paratellurite (tellurium dioxide), nitrogen atom occupying an oxygen lattice site (N_{O})
functional: HSE06 hybrid DFT
remark: an unsure finite-size correction; the host's gap may be too narrow; not checked against measurements
(+5/+2) charge transition level above the VBM: 1.32 eV
(+5/+2) charge transition level below the CBM: 2.89 eV

Zr5AgPb3 in P63/mcm, r2SCAN structure
functional: r2SCAN + SOC + Boltzmann transport with a constant relaxation time
remark: the same calculation in r2SCAN missed its lab check on Hall coefficients for a constant mean free path; the mean Hall coefficient's sign depends on the scattering that is assumed; so anisotropic that a polycrystal's value can lie far from the mean
ordinary low-field Hall coefficient R_H for B ∥ a at 295 K (negative for electrons): -5.39 ×10⁻¹⁰ m³/C
ordinary part of the weak-field Hall coefficient at 295 K for H//c (R_H < 0 if electron-like): 6.69 ×10⁻¹⁰ m³/C
ordinary ⟨R_H⟩ (295 K, B → 0, orientation average): -1.36 ×10⁻¹⁰ m³/C

acid dissociation [Cd(C₃H₄N₂)(H₂O)₅]²⁺ ⇌ [Cd(C₃H₃N₂)(H₂O)₅]⁺ + H⁺ in water, ligand, in any protonation state: pyrazole
functional: DLPNO-CCSD(T)/CBS//B3LYP-D4 plus ωB97M-V/SMD solvation with no outer waters and a literature proton hydration energy
remark: the same calculation in ωB97M-V/SMD missed its lab check; the method's mean absolute error on like measurements is 4.4 log units
pKa (25 °C): 9.2

C3≡Si• dangling bond near the Al₂O₃/4H-SiC(0001) interface, 0.8 Å into the 4H-SiC from interface 1, the Si face, (0001), of 4H-SiC against Al2O3, total charge 0, reaction: Si• + H2O → Si-OH + H
functional: RPBE
remark: one path at one site in one model; an end point may not be fully relaxed; more than one step, with one saddle converged; not checked against measurements
activation energy of the forward reaction: 0.03 eV

α-cristobalite SiO₂ (101) with silanol number α_OH = 4.9 nm⁻² (single silanols), C atom (in C8H14HfNO; bonded to 3 H and O) of the adsorbed product of the step O-Hf(C5H5)(NMe2)2* + MeOH → O-Hf(C5H5)(NMe2)(OMe)* + HNMe2 (earlier: HfCp(NMe2)3 binds at O-H and loses NMe2 as HNMe2), coverage 0.61 per nm²
functional: r2SCAN+rVV10
remark: the product may have lower forms
d_C-H: 1.09 Å
d_C-O: 1.41 Å
vertical distance above the highest heavy atom of the adsorbate-free surface: 1.8 Å

the reaction Ti(NH3)F4* → TiF4* + NH3* on N/Ti-terminated TiN(100)
functional: RPBE//rev-vdW-DF2
activation barrier relative to the adsorbed reactant: 1.14 eV

clean tungsten (110) versus OH-terminated amorphous SiO₂ (4.1 OH/nm²), initial uptake of isopropoxodimethylaluminium after the inhibitor bis(dimethylamino)dimethylsilane (100 Pa; a full layer wherever it stays), precursor at 10 Pa
functional: transition-state theory on r2SCAN+rVV10 (no better than guessing on published processes)
remark: this method missed its lab check on sticking probabilities; first steps on ideal surfaces, not a film's selectivity; one patch of a glass that a learned potential made; the limits are for a further step that takes 1 s or no time; the reference surface relaxed to a lower form; the slab has a lower form; this approach missed its lab check on selectivity; uptake on SiO2 is rough; uptake on W(110) is rough
minimum log10 ratio of the uptake rate on W(110) to that on SiO₂ at 350 °C: -7.7
upper end of the range of log10(rate on W(110) / rate on SiO₂) for uptake at 350 °C: -5.3

2H-molybdenum ditelluride in P6₃/mmc, no. 194, oxygen atom occupying a tellurium lattice site (O_{Te})
functional: HSE06 hybrid DFT
remark: this charge state isn't settled
nearest-neighbour distance d_NN of O (neighbour: Mo), charge -1: 2.04 Å
off-center displacement of O (charge state -1): 0.83 Å

gas-phase dissociative electron attachment e⁻ + LaMeCl2 → LaCl2⁻ + CH3
functional: B2GP-PLYP-D3(BJ)//ωB97X-D3(BJ)
remark: not checked against measurements
thermochemical threshold E_th(0 K): 1.39 eV

Si(110) with a full monolayer of H, one bound to each top Si atom, C atom (in C3H9Si; bonded to 3 H and Si; one of 3 alike) of the adsorbed product of the step Si-H* + SiMe3(NMe2) → Si-SiMe3* + HNMe2, coverage 0.80 per nm²
functional: PBEsol ΔSCF on r2SCAN+rVV10 geometries
remark: its lab check passed, but had no case like this; the product may have lower forms
C 1s binding energy (referenced to the vacuum level of the adsorbate-free surface, calibrated to one measured line): 288.74 eV

gas-phase dissociation GeMe2(NMe2) → GeMe(NMe2) + CH3
functional: r2SCAN-D4//ωB97X-D3(BJ)
remark: not checked against measurements
bond dissociation energy D_0: 1.43 eV

diamond-cubic Ge in Fd-3m, Zn on Ge's site, at the measured lattice, charge -2
functional: r2SCAN meta-GGA
remark: such values missed their lab check; one k-point can split like atoms by about 0.3 eV
Ge 2p ΔBE (initial state, defective minus perfect crystal, 4-atom average at 2.4 Å from the defect center): -1.02 eV
Ge 2p ΔBE (initial state, defective minus perfect crystal, 11-atom average at 4.0 Å from the defect center): -0.48 eV

aqueous-phase deprotonation step [NbOF(OH)₂(H₂O)₂] → [NbOF(OH)₃(H₂O)]⁻ + H⁺
functional: ωB97M-V/SMD//B3LYP-D4 with 12 explicit outer waters plus a DLPNO-CCSD(T) correction found without them
remark: the same calculation in ωB97M-V/SMD missed its lab check; the method's mean absolute error on like measurements is 1.9 log units
pKa (25 °C): 8.5

rutile GeO2 in P42/mnm, As on Ge's site next to a vacancy of O, charge +1, atom: O with 1 As at 1.90 Å and 2 Ge at 1.90 to 1.97 Å, 1.9 Å from the defect
functional: PBEsol ΔSCF on r2SCAN geometries
remark: such values missed their lab check
O 1s core-level shift (CLS) referenced to the ideal bulk crystal: 0.32 eV

freestanding ZrO₂ membrane with (001) faces and 6 cation layers, derived from the antipolar orthorhombic Pbca polymorph, indexed on a 10.1 × 5.3 × 5.1 Å cell, at -1.5% biaxial strain, bare
functional: one-shot HSE06 on r2SCAN+rVV10 orbitals and geometries
remark: not checked against measurements
surface energy σ (mean of both faces, relative to the equally strained crystal): 1.69 J/m2
total energy referenced to the zero-strain bulk monoclinic phase (space group P21/c): 524.3 meV per cation
relative energy of the identically strained bulk counterpart (unstrained monoclinic P21/c bulk taken as zero): 72.3 meV per cation

wurtzite GaN with Sc on 33.3% of the cation sites, (0001) film at 0% biaxial strain, one quasi-random Ga32Sc16N48 cell, uniform polarization reversal through the layered hexagonal structure
functional: DFT (PBEsol)
P_sp (half the switching charge along c): 116.8 μC/cm²

gas-phase reaction Cd(OH) → Cd + OH
functional: PBE0-D3(BJ)
length of the Cd-O bond to the dissociating ligand before dissociation: 2.042 Å
Σ(Wiberg-Mayer bond orders) to the leaving ligand: 0.54
reciprocal of the compliance constant of the bond that breaks: 197 N/m
q_Bader(leaving ligand) in the reactant: -0.58 e
electronic dissociation energy with fragments kept at their geometries in the reactant: 141 kJ/mol

H_O in the W(110)/a-HfO₂/W(110) stack with 6.2 excess O per nm², 1.3 Å from the electrode's outer plane at interface 1, at a site bonded to 1 Hf + 2 W, 8.8×10¹³ per cm²
functional: r2SCAN meta-GGA
remark: one site in one model
change in the electrode's Bader electron count caused by the defect: 0.54
distance from the H atom to its nearest bonded neighbour, W: 1.89 Å
net Bader charge of the H atom: -0.55 e

β-Si₃N₄(101̄0) with 4.5 surface NH₂ and 4.5 surface NH species per square nanometre, reaction NH2* + HCOOH → O2CH* + NH3 (surface group's replacement), 1.32 nm² cell
functional: transition-state theory on ωB97M-V//r2SCAN+rVV10
remark: not checked against measurements; a barrierless path may exist
log₁₀ of the first-order rate constant for reaction from the adsorbed state, in s⁻¹, at 300 °C: 3.3
log₁₀ of the first-order rate constant for reaction from the adsorbed state, in s⁻¹, at 400 °C: 4.7

gas-phase reaction TiCpF3 → TiCpF2 + F
functional: a collision-limit estimate on r2SCAN-D4//PBE0-D3(BJ)
remark: not checked against measurements
maximum possible log10 k∞ at 200 °C, k∞ in s⁻¹: -41.5
maximum possible log10 k∞ at 300 °C, k∞ in s⁻¹: -31.0
maximum possible log10 k∞ at 400 °C, k∞ in s⁻¹: -23.7

amorphous Al₂O₃ bearing 7.2 OH groups per square nanometer, surface Al atom (bonded to 5 O, and to O of the adsorbate; 1.9 Å below the adsorbate-free surface's top heavy atom) beside intact adsorbed benzaldehyde, coverage 0.90 per nm²
functional: PBEsol ΔSCF on r2SCAN+rVV10 geometries
remark: its lab check passed, but had no case like this; one small patch, and a learned potential made the glass; the surface is metastable, as it has a lower form
Al 2p3/2 core-level shift with respect to the substrate line: 0.76 eV

alpha-cobalt, tin–vacancy defect pair (Sn_{Co}–v_{Co}), in the lowest form on its migration path
functional: DFT (PBEsol)
remark: a rival form or path lies close; the same calculation in RPBE missed its lab check
relaxation volume ΔV_rel: 4.1 Å^3

4H-SiC in P63mc, O on C's site, in its lowest form at each charge
functional: HSE06 hybrid DFT
remark: not checked against measurements
relaxation volume in charge state +2 with the Fermi level at the valence band maximum: -1.5 Å^3
ΔV_rel (q = +2, E_F = E_C): -0.7 Å^3
slope of defect formation energy vs. (001) biaxial tensile strain, charge state +2, Fermi level at VBM: -37 meV/%
formation energy change per unit tensile strain under [100] uniaxial stress, q = +2, E_F at the valence band maximum: -15 meV/%

an isolated pair of neutral Nb and Os atoms, lowest electronic state found, spin-unrestricted
functional: scalar-relativistic CCSD(T)
remark: unlike r2SCAN's
net number of unpaired spins at a separation of 0.8 Å: 1
net number of unpaired spins at a separation of 2 Å: 3

V_O–F complex near the a-HfO₂/a-InGaZnO₄ interface, 5.7 Å into the amorphous HfO2 from interface 1
functional: HSE06 hybrid DFT
remark: one site in one model; shallow levels aren't counted
Fermi-level-independent charge state in the band gap of amorphous InGaZnO₄: 1 e

In-Zn-O in the amorphous phase (In:Zn at. ratio 1:5), Zn atom (bonded to 4 O; 3.87 Å from the defect) at interstitial H (charge -1; as H on metal; nearest metals Zn at 1.6 Å, Zn at 1.7 Å, Zn at 2.4 Å, Zn at 2.6 Å and Zn at 3.1 Å)
functional: r2SCAN meta-GGA
remark: not checked against measurements; a learned potential made the glass; usually not the lowest form at this charge; without the cell's charged background, about 0.2 eV higher per unit of positive charge; with the core hole its sign may differ
initial-state zinc 1s core-electron binding energy minus its mean value in the film without defects: -0.17 eV
initial-state contribution to the Zn 1s binding energy shift, referenced to the same atom with no defect present: -0.22 eV

zinc-blende GaP in F-43m, As on Ga's site
functional: HSE06 hybrid DFT
zero-phonon transition energy for hole capture by the q = 0 defect: 1.13 eV
relaxation energy for hole capture in charge state 0: 0.25 eV
avg. phonon energy (h⁺ capture at q = 0): 35 meV
lower bound on the electron–phonon coupling strength (Huang–Rhys S) for hole capture at defect charge 0: 7.1
classical energy barrier for hole capture by multiphonon emission at charge 0: 0.80 eV
PL band maximum ħω_max for radiative capture of a VBM hole in charge state 0: 0.89 eV

SiH₃OC(CH₃)(CHC(CH₃)(O))* → SiH₂OC(CH₃)(CHC(CH₃)(O))* + H* on Ni/Si-terminated NiSi(111)
functional: RPBE//rev-vdW-DF2
remark: a lower, chelated state may have been missed; the barrier may be too low, as DFT didn't follow the whole path
activation barrier relative to the adsorbed reactant: 0.27 eV

gaseous SiMe2Br2⁺, doublet, cation of: dibromodimethylsilane
functional: ωB97X-D3(BJ)
Hirshfeld charge q(Si): 0.44 e
Hirshfeld charge on each CH3 ligand: 0.06 e
net charge on each Br atom from Hirshfeld population analysis: 0.22 e
Hirshfeld atomic spin population of silicon: 0.01
Hirshfeld spin population per CH3 ligand: 0
integrated spin density on each Br atom (Hirshfeld partitioning): 0.50

aqueous Si(NH₂)₃-NHBH₂ + F⁻ reaction (Si–N cleavage, SiBN cluster model), 3 further explicit waters, etchant at 1 mol/L, associative path
functional: ωB97M-V/C-PCM//B3LYP-D4
remark: this method missed its lab check; the change with temperature is unreliable; ωB97M-V's Si-N barriers are far below those from measured etch rates
common logarithm of the transition-state theory (TST) rate per bond per second in 1 molar etchant at 80 °C: -6.9

ZnTe in F-43m, slip by 1/2[110] on (001), between atomic planes 1.53 Å apart
functional: LDA on r2SCAN geometries
remark: not checked against measurements
γ_us (normal and lateral relaxation): 1397 mJ/m²

InGaZnO₄ in a low-density amorphous state at 4.75 g/cm³, Zn atom (bonded to 4 O; 3.91 Å from the defect) at interstitial H (charge -1; as H on metal; nearest metals Ga at 1.5 Å, Ga at 3.6 Å, Ga at 3.6 Å and Zn at 3.9 Å)
functional: r2SCAN meta-GGA
remark: such values missed their lab check; a learned potential made the glass; usually not the lowest form at this charge
electric quadrupole interaction constant C_Q(⁶⁷Zn): -21.8 MHz
EFG asymmetry parameter η: 0.63